We ran PBE on IrPtGe2 in Pmc21 (-3.6% biaxial strain in the (010) plane) and found that its theoretical band gap is 0.00 eV.
When tetragonal Te₃MoO₁₂ in P4/m is calculated with HSE06, the theoretical band gap is 2.37 eV.